{"formula": "monoclinic Sn4Pb4S4Te3Se", "sg": "Cm", "xc": "DFT (PBEsol)", "remark": "doubtful: the cell and its end members may not have kept one structure", "mixing energy relative to PbSnSSe and PbSnSTe in the R-3m structure [meV per atom]": 3.756}
{"formula": "monoclinic Cu2Na2RbCsP2", "sg": "Pm", "xc": "DFT-LDA", "CBM effective mass [m0]": 0.22}
{"formula": "hexagonal TmH3", "sg": "P63/mmc", "xc": "r2SCAN meta-GGA", "D(E) averaged from about 0.2 eV below to about 0.2 eV above E_F [states/eV per atom]": 0.552, "spin polarization ratio near the Fermi energy [%]": -93.94, "maximum site-projected spin moment [μ_B]": 1.819}
{"formula": "tetragonal Cu3NiPt2", "sg": "I41/amd", "xc": "MACE-MPA-0 (machine-learned potential)", "Voigt–Reuss–Hill shear modulus [GPa]": 57.25, "Young's modulus E in the Hill approximation [GPa]": 154.2, "elastic modulus C11 [GPa]": 203.9, "elastic modulus C12 [GPa]": 149.6, "elastic modulus C13 [GPa]": 147.1, "elastic modulus C33 [GPa]": 217.0}
{"formula": "A15 PtTi3", "case": "lutetium on the platinum site, 1 out of 8", "xc": "HSE06 hybrid DFT", "remark": "doubtful: it includes the strain energy of another functional's geometry", "energy of substitution [eV]": 4.73}
{"formula": "MgCdS2", "sg": "Cm", "case": "(010) surface, 8.1 Å film", "xc": "r2SCAN meta-GGA", "ionization potential [eV]": 6.56}
{"formula": "CdBe2HgTe4", "sg": "I-42m", "xc": "PET-MAD-S 1.6 (machine-learned potential)", "bulk modulus [GPa]": 48}
{"formula": "Hf2AlC MAX phase", "sg": "P63/mmc", "case": "(10-10) surface, 11.2 Å film", "xc": "r2SCAN meta-GGA", "γ_surf [J/m²]": 2.58}
{"formula": "monoclinic InZn2AgSr", "sg": "C2", "case": "gold on the silver site, 1 out of 5", "xc": "r2SCAN+SOC", "remark": "doubtful: it includes the strain energy of another functional's geometry", "energy of substitution [eV]": -0.94}
{"formula": "Hf2Ti2C3N", "sg": "R-3m", "xc": "r2SCAN meta-GGA", "D(E) averaged from about 0.2 eV below to about 0.2 eV above E_F [states/eV per atom]": 0.224}
{"formula": "Tc2P3", "sg": "C2/m", "case": "neutral C interstitial, 30-atom cell", "xc": "HSEsol", "D(E) averaged from about 0.4 eV below to about 0.4 eV above E_F [states/eV per atom]": 0.169}
{"formula": "NiCu8Ga6", "sg": "R-3", "case": "(0001) surface, 9.9 Å film", "xc": "HSE06 hybrid DFT", "remark": "doubtful: it includes the strain energy of another functional's geometry", "γ_surf [J/m²]": 1.05}
{"formula": "Hf5Ti2C7", "sg": "C2/m", "case": "P substituting for C (site 2 of 4), 1 in 21", "xc": "HSE06 hybrid DFT", "D(E) averaged from about 0.4 eV below to about 0.4 eV above E_F [states/eV per atom]": 0.098}
{"formula": "monoclinic Al3Ga2Zn2 (1 0 0)", "sg": "C2/m", "case": "film thickness 5.7 Å", "xc": "HSE03", "remark": "doubtful", "D(E) averaged from about 0.2 eV below to about 0.2 eV above E_F [states/eV per atom]": 0.427}
{"formula": "orthorhombic Al8Cu3Ag2", "sg": "Cmmm", "xc": "r2SCAN+SOC", "mean atomic volume [A^3/atom]": 16.1}
{"formula": "monoclinic NbTa4Hf3C8", "sg": "P2/m", "case": "neutral vacancy on the carbon sublattice (next to 3 Hf and 3 Ta), calculated in a cell of 32 atoms", "xc": "r2SCAN+SOC", "D(E) averaged from about 0.4 eV below to about 0.4 eV above E_F [states/eV per atom]": 0.294}